[TPSS] hexagonal K₆AsBi (space group P-6m2, hexagonal), +1% isotropic strain within the (10-10) plane (remark: doubtful: the gap is so narrow that the bands may be crossed or inverted): calculated band gap = 0.13 eV
[PET-OMat-S (machine-learned potential)] orthorhombic copper cobalt tin selenide CuCoSnSe₄ (space group Imma, orthorhombic), keeping the CuCoSnS₄ lattice: compression modulus = 144 GPa
[HISS] cubic perovskite AlBiO₃: calculated minimum direct band gap = 3.545 eV
[DFT-PBEsol] cubic intermetallic Ni₇Mg (space group Fm-3m, cubic), -1% isotropic strain within the (001) plane (remark: doubtful): magnetic moment per atom = 0.37 μB/atom
[DFT (r2SCAN)] orthorhombic CaLaAuSSe₂ (space group Cmcm, orthorhombic), under an applied pressure of 6 GPa: distance from Au to its farthest first-shell neighbor = 2.572 angstrom, (V − V0)/V0 = -8.591 %
[SevenNet-l3i5 (machine-learned potential)] tetragonal K₂TeO₂F₄ (space group I4/m, tetragonal), keeping the Rb₂TeO₂F₄ lattice: compression modulus = 7 GPa
[PBEsol+SOC] orthorhombic intermetallic VRh (space group Pmma, orthorhombic): average DOS within approximately ±0.2 eV of the Fermi level = 1.401 states/eV per atom
[DFT-PBEsol] CuAg5Sn2 (space group Pm): mean atomic volume = 17.5 Å^3/atom
[PET-OMat-S (machine-learned potential)] Ti3MoCoAl5 (space group P4mm): compression modulus = 126 GPa
[hybrid DFT (HSE06)] trigonal Cs₂NiTeO₆ (space group P-3m1, trigonal), under an applied pressure of 8 GPa: calculated minimum direct band gap = 3.392 eV
[DFT (r2SCAN)] hexagonal niobium monosulfide (NbS) (space group P-6m2, hexagonal), +1.5% isotropic strain within the (0001) plane: ε⊥ (normal to the (0001) plane) = -0.954 %
[DFT-PBEsol] cadmium tin oxide CdSn₅O₆, sheet, +0.8% in-plane biaxial strain (remark: doubtful): electron affinity = 3.19 eV
[PET-OMat-S (machine-learned potential)] rhombohedral intermetallic IrNi₃Cu₃Al (space group R3m, rhombohedral) (remark: without LO-TO splitting): top zone-centre optical mode = 326 cm⁻¹
[DFT-PBEsol] hexagonal Ba₂TlPCl₂ (space group P-6m2, hexagonal), uniaxially strained by -2.25% along [1-100]: lowest zone-center optical phonon frequency (negative if imaginary) = 26.40 cm⁻¹
[DFT-PBEsol] tetragonal magnesium lead molybdenum oxide MgPbMo₂O₈ (space group I-4, tetragonal): electron effective mass m* = 1.33 m₀
[HSEsol] tetragonal Sr₄Sb₂O (space group I4mm, tetragonal): calculated minimum direct band gap = 1.609 eV